* α-cristobalite SiO<sub>2</sub>(101) with a single-silanol density of 4.9 nm⁻², reaction Mg-O-H* + ZnEt2 → Mg-O-ZnEt* + C2H6 (next cycle's ligand exchange; following O-H* + MgCp2 → O-Mg(C5H5)* + CpH and then O-Mg(C5H5)* + H2O → O-Mg(OH)* + CpH; the grafted Mg is bonded to two O and one OH of the surface), cell area 1.63 nm²: HSE06-D3(BJ)//r2SCAN+rVV10 (remark: r2SCAN+rVV10 missed its lab check on barriers; other bonds change too; the starting surface has a lower form) reaction barrier with respect to the adsorbed initial state 0.25 eV, ΔE<sub>TS</sub> (vs. separated reactants) -0.83 eV, ΔE‡_rev (adsorbed products → TS) 1.62 eV, overall activation energy (maximum energy increase from any state to any later state, including desorption) 0.25 eV
* amorphous Ga-Zn mixed oxide with a molar Ga-to-Zn ratio of 1:5, O atom (bonded to 1 Ga and 3 Zn; 2.97 Å from the defect) at interstitial H (charge -1; as H on metal; nearest metals Zn at 1.6 Å, Zn at 1.7 Å, Zn at 2.4 Å, Zn at 2.4 Å and Zn at 3.0 Å): HSE06 on r2SCAN geometries (remark: such values missed their lab check; a learned potential made the glass; usually not the lowest form at this charge) ¹⁷O quadrupolar coupling constant C_Q -2.72 MHz
* amorphous Ga-Zn oxide (Ga:Zn = 2:1), O atom (neighbours Ga at 1.83 Å (which has 4 O), Ga at 1.87 Å (4 O), Zn at 2.00 Å (4 O)), defect-free, quenched sample 5, 1 eV broadening, energy scale calibrated to ZnO's measured peak: LAK with a full core hole on r2SCAN geometries (remark: not checked against measurements; a learned potential made the glass) absolute height of the 1st of 4 peaks in the oxygen K-edge absorption spectrum 1.15 Mb, O K-edge XAS peak cross-section (peak 2 of 4) 1.03 Mb, O K-edge XAS peak height (absolute cross section, 3rd of 4 peaks) 0.47 Mb, oxygen K-edge X-ray absorption cross section at peak 4 of 4 0.35 Mb
* substitutional lanthanum at the Hf site in the 180° polarization domain wall lying on (010) in Pca2_1 Hf<sub>0.5</sub>Zr<sub>0.5</sub>O<sub>2</sub>, tetragonal pattern retained, polar layers in registry, alternating cation planes along c, -1% biaxial strain perpendicular to the polar axis, charge state -1, defect at fractional (0, 0, 0) of the non-polar parent, 53 Å² of wall area per defect: HSE06 on r2SCAN+rVV10 geometries (remark: not checked against measurements; the wall slides freely from some places; the wall is held partway through a step, so it depends on the defects' spacing; uncorrected for its images' field, which can attract the wall) domain-wall binding energy of the defect (positive = bound) 0.312 eV